C in an interstitial position (Cᵢ) in trigonal Nb₂N in P3̄1m, #162 (another low-energy site, C takes the site of one N and kicks it out, C with 6 Nb neighbors and 0.03 Å from the nearest ideal N site, host N off-lattice) was studied in DFT-r2SCAN, where its shortest C-Nb interatomic distance equals 2.18 Å.